Calculated properties

According to LDA, TiReS3Se (R3m, no. 160) has a magnetization M of 0.00 μ_B/atom.
According to WC, CrTe2F (R-3m, no. 166) has a magnetization M of 0.67 μ_B/atom.